Calculated properties

Q: What does BEEF-vdW on rescaled rev-vdW-DF2 geometries give for Zn substituting for one Rh atom 0.7 Å beneath the stepped Rh(211) surface (remark: the same calculation in rev-vdW-DF2 missed its lab check on pure metals)?
A: The Zn_Rh defect formation energy with chemical potentials from solid Zn and solid Rh is -1.13 eV and the E_segr from a like site at 4.5 Å depth to this site (negative if exothermic) is -0.72 eV.

Task: estimate the r²SCAN result for Ge-doped 4H-SiC (P6₃mc, 0.781% of C sites substituted, 3.8×10²⁰ cm⁻³) (periodic array of neutral dopants, site beside 4 Si (quasi-cubic), at the undoped r2SCAN lattice, site symmetry 3m, no spin-orbit coupling) (remark: not checked against measurements; another form is close in energy, and other methods may prefer it; the valence band edge is ill-defined).
Answer: calculated centre of gravity of the impurity band in the band gap above the top of the valence band 0.23 eV, calculated lowest energy of the dopant-induced band in the gap, referenced to the top of the valence band 0.09 eV, calculated E_max(in-gap impurity band) − Ev 0.42 eV, in-gap impurity band filling 100 %, fraction of the in-gap impurity band localized on Ge 23 % and in-gap IB weight on the NN atoms of Ge 15 %

Q: What does r²SCAN-D4//ωB97X-D3(BJ) give for the gas-phase dissociative electron attachment e⁻ + SiCl2(OMe2) → SiCl(OMe2) + Cl⁻ (remark: not checked against measurements)?
A: The thermodynamic threshold energy at 0 K is 0.80 eV.

Q: What does r²SCAN give for interstitial H in non-crystalline In-Zn oxide of metal ratio In:Zn = 2:1 (mean over sites, Fermi level at the conduction band minimum, against ½H2) (remark: a learned potential made the glass; not checked against measurements; some of its traps are shallow in r2SCAN, and may ionise in a larger cell)?
A: The formation energy at charge -1 is 0.94 eV and the defect formation energy for q = -1, with only the hydride counted at q = -1 is 1.50 eV.

Task: estimate the r²SCAN+rVV10 result for the reaction C4H12NSi* + H2O → C4H13NOSi + H* at a full inhibitor layer of bis(dimethylamino)dimethylsilane (bound by SiMe2(NMe2)2 + H* → SiC4H12N* + C2H7N; 2.1 per nm²) on amorphous SiO2 with 4.1 OH per 100 Å² of surface (1.45 nm² cell) (remark: one patch of a glass that a learned potential made; the slab has a lower form).
Answer: H–O bond length of the newly formed bond in the product 1.04 Å

Task: estimate the RPBE result for the Σ37 (610)[001] symmetric tilt grain boundary in fcc Au (remark: the same calculation in r2SCAN missed its lab check; a lower structure may exist).
Answer: EGB 0.312 J m⁻²

Q: What does PBE0-D3(BJ)//ωB97X-D3(BJ) give for the gas-phase dissociative ionization e⁻ + GaHBr2 → GaHBr + Br⁺ + 2 e⁻ (remark: not checked against measurements)?
A: The thermodynamic threshold energy at 0 K is 15.44 eV.

Task: estimate the PBE0-D3(BJ) result for the gas-phase reaction B(tBu)Cl2 → BCl2 + tBu (remark: not checked against measurements).
Answer: BDE_298 380.9 kJ mol⁻¹ and ΔrS(298 K, 1 bar) 192 J/(mol K)

Q: What does optB88-vdW//rev-vdW-DF2 give for Ta((CH3)3CN) adsorbed on N-terminated ε-TaN(10-11) (remark: the same calculation in rev-vdW-DF2 missed its lab check)?
A: The formation energy referenced to solid Ta and gas-phase CH4, NH3 and H2 is 1.68 eV.

Task: estimate the PW6B95-D3(BJ)//ωB97X-D3(BJ) result for the gas-phase protolysis MoH2Cp2 + HCOOH → MoH2(HCOO)Cp + CpH (remark: the same calculation in ωB97M-V missed its lab check on activation energies).
Answer: H(TS) − H(separated reactants) at 298 K on the triplet (S = 1) surface 207.8 kJ mol⁻¹

Task: estimate the HSE result for the point defect Fe_Al in YAl3N4 (Cm, monoclinic) (an ordered alloy, on the 2a site with 4 N neighbours at a mean 1.96 Å, with the pure elements as reservoirs) (remark: a hybrid suits this metal reservoir poorly; not checked against measurements).
Answer: ΔHf (EF = E_VBM + Eg/2) 2.43 eV, favoured charge state with the Fermi energy at the middle of the band gap 0.00 e, ΔEf(q = +2) with the Fermi energy at the VBM 1.99 eV, ΔEf(q = +1) with the Fermi energy at the VBM 2.15 eV, ΔEf(q = 0) with the Fermi energy at the VBM 2.43 eV and ΔEf(q = -1) with the Fermi energy at the VBM 4.74 eV

Q: What does HISS give for an In dangling bond (backed by two P and one O) near the interface of Al2O3 on In-terminated InP(001) (0.4 Å into the InP from interface 1, the upper cation-terminated (001) face of InP against Al2O3, Fermi level at the VBM of InP, against H2 molecules) (remark: one site in one model; includes a wider rearrangement of the stack; not checked against measurements)?
A: The formation energy in charge state +1, referenced to the H-passivated site is -0.90 eV.

Task: estimate the HISS result for a Si dangling bond bonded to two O atoms and one Si atom near the interface between SiO2 and Si(110) (1.4 Å into the amorphous SiO2 from interface 1, total charge 0, reaction: Si-H + H2O → Si-OH + H2) (remark: one path at one site in one model; the products have a lower arrangement; not checked against measurements).
Answer: product-state energy referenced to the isolated neutral passivated defect and gaseous H2O -0.39 eV

Task: estimate the RPBE ΔSCF on r²SCAN+rVV10 geometries result for a Si atom (bonded to 3 H and N) of intact adsorbed SiH3(NiPr2) on p(2×1)-O/Mo(110) (0.5 ML, threefold hollow) (coverage 0.89 per nm²) (remark: its lab check passed, but had no case like this; at best metastable, as a reacted form is lower).
Answer: Si 2p3/2 core-level binding energy relative to EF (calibrated against one experimental peak) 100.68 eV

Q: What does r²SCAN on r²SCAN+rVV10 geometries give for a slab model of the tetragonal HfO2 (110) surface (P42/nmc, free-standing, 6 cation layers) (indexed on a 3.6 × 3.6 × 5.2 Å cell, in-plane lattice relaxed, with areas as cut, bare, held to its symmetry) (remark: not checked against measurements; keeps its phase only while its symmetry is held)?
A: The E_surf (mean of both faces) is 1.9 J m⁻², the total energy relative to the bulk m-phase (P21/c) is 670.5 meV per cation and the magnitude of the vacuum-level offset between the two faces is 0.00 eV.

Task: estimate the HSE06 on r²SCAN geometries result for a Zn atom (neighbours O at 1.90, 1.90, 2.04 and 2.19 Å; nearest metal Ga at 2.82 Å; 2.99 Å from the defect) at interstitial H (charge +1; as a hydroxyl; nearest metals Zn at 2.5 Å, Zn at 2.5 Å, In at 2.7 Å, Ga at 2.9 Å and Zn at 3.0 Å) in amorphous In-Ga-Zn-O (In:Ga:Zn = 1:3:6) (remark: such values missed their lab check; a learned potential made the glass; the structure isn't a minimum in HSE06).
Answer: electric quadrupole interaction constant C_Q(⁶⁷Zn) -36.1 MHz and asymmetry parameter η of the electric field gradient tensor 0.62